According to CCSD(T) with measured sublimation enthalpies and rev-vdW-DF2's formation energy of the solid, the reaction Mo(N(CH3)2)4(g) + Si2H6(g) → MoSi2(s) + 4 HN(CH3)2(g) + H2(g) has a 298 K reaction enthalpy of -4.25 eV.

At the ωB97M-V with measured sublimation enthalpies level, RhH(PF3)4(g) + 1/8 (CH3)3CNH2(g) → Rh(s) + 4 PF3(g) + 1/2 CH4(g) + 1/8 NH3(g) (remark: this method missed its lab check) shows a 298 K reaction enthalpy of 1.18 eV.

At the ωB97M-V with measured sublimation enthalpies and rev-vdW-DF2's formation energy of the solid level, the reaction Co(acac)3(g) + 2 SiH3CH3(g) → CoSi2(s) + 2 CH3CCH(g) + 3 CH2CO(g) + C2H4(g) + 3 CO(g) + 15/2 H2(g) (acac: acetylacetonate) (remark: this method missed its lab check) shows a 298 K reaction enthalpy of 10.95 eV.

At the ωB97M-V with measured sublimation enthalpies level, the reaction Ir(EtCp)(chd)(g) + 9/2 H2(g) → Ir(s) + 13/2 C2H4(g) (chd: 1,3-cyclohexadiene) (remark: this method missed its lab check) shows a 298 K reaction enthalpy of 1.41 eV.

According to ωB97M(2) with measured sublimation enthalpies, the reaction MoO2Cl2(g) + 3/8 (CH3)2NNH2(g) → Mo(s) + 3/4 CO2(g) + 3/8 N2(g) + 2 HCl(g) + 1/2 H2O(g) (remark: the same calculation in ωB97M-V missed its lab check) has a 298 K reaction enthalpy of 0.21 eV.

According to CCSD(T) with measured sublimation enthalpies, the reaction Ru(tmm)(CO)3(g) + 2 N2H4(g) → Ru(s) + 2 C2H4(g) + 3 CO(g) + 3 H2(g) + 2 N2(g) (tmm: trimethylenemethane) has a 298 K reaction enthalpy of -0.29 eV.

According to ωB97M(2) with measured sublimation enthalpies and rev-vdW-DF2's formation energy of the solid, the reaction Ru(chd)(CO)3(g) + 6 Al(C2H5)3(g) → RuAl6(s) + C6H6(g) + 9 C2H4(g) + 9 C2H6(g) + 3 CO(g) + H2(g) (chd: 1,3-cyclohexadiene) (remark: the same calculation in ωB97M-V missed its lab check) has a 298 K reaction enthalpy of 1.34 eV.

At the ωB97M(2) with measured sublimation enthalpies and rev-vdW-DF2's formation energy of the solid level, the reaction Ir(acac)(CO)2(g) + AlH(CH3)2(g) → IrAl(s) + CH3C(O)CHCCH2(g) + 1/3 CH3CCH(g) + 3 CO(g) + 10/3 H2(g) (acac: acetylacetonate) (remark: the same calculation in ωB97M-V missed its lab check) shows a 298 K reaction enthalpy of 3.26 eV.